Simulation summary

At the DFT (PBE) level, WTiNbVO₈ [No. 6] (remark: doubtful: it includes the strain energy of another functional's geometry) shows an energy of mixing from WTiV2O8 and WTiNb2O8 in the Pm structure of -2.934 meV/atom.